{"compound": "La6RuIr2Pd", "space_group": "R3, No. 146", "method": "r²SCAN", "La 5d orbital occupancy per atom": 2.0, "La 5d-band center vs. EF (occupied states) [eV]": -2.09, "La 4f orbital occupancy per atom": 0.2, "La 4f-band center vs. EF (occupied states) [eV]": -2.02, "Ru 4d orbital occupancy per atom": 7.5, "Ru 4d-band center vs. EF (occupied states) [eV]": -1.86}
{"compound": "Y3ZrIn4", "space_group": "P4/mmm, No. 123", "method": "r²SCAN", "remark": "elastically unstable", "ρ [g/cm^3]": 6.68}
{"compound": "Zr3P", "space_group": "Pnma, No. 62", "method": "r²SCAN", "colour parameter L*": 79, "redness (a*)": 0.00, "CIELAB b* (+ yellow, − blue)": 4, "metric chroma C*ab": 4}
{"compound": "Fe3Ni3Al2", "space_group": "Pmmm, No. 47", "method": "r²SCAN", "plasma frequency [eV]": 5.09, "square root of the mean-square Fermi velocity [×10⁵ m/s]": 4.17, "ρλ [×10⁻¹⁶ Ω m²]": 10.6, "smallest intraband plasma frequency [eV]": 4.73, "max. plasma freq. [eV]": 5.27, "resistivity–mean free path product along the best axis [×10⁻¹⁶ Ω m²]": 10.1}
{"compound": "BaReH9", "space_group": "P6_3/mmc, No. 194", "method": "r²SCAN", "valence-band hole effective mass within the ab plane [m0]": 1.5, "hole effective mass along the c axis [m0]": 0.91}
{"compound": "Ti2Ir2BiSb", "space_group": "Pm", "method": "r2SCAN shifted to the HSE06 gap", "zero-frequency electronic refractive index": 3.93, "high-frequency dielectric constant ε∞": 15.5, "n(589 nm)": 4.94, "static electronic birefringence": 0.005, "birefringence at a wavelength of 589 nm": 0.021, "direct absorption edge (α = 1 μm⁻¹) [eV]": 2.16}
{"compound": "ScZn2In", "space_group": "P4/mmm", "method": "r²SCAN", "optical reflectivity R at 450 nm [%]": 56, "optical reflectivity R at 550 nm [%]": 54, "optical reflectivity R at 633 nm [%]": 54, "optical reflectivity R at 650 nm [%]": 54}
{"compound": "CsCeHgBr6", "space_group": "P312, No. 149", "method": "r2SCAN+rVV10", "m(Ce) [μB]": 1.01}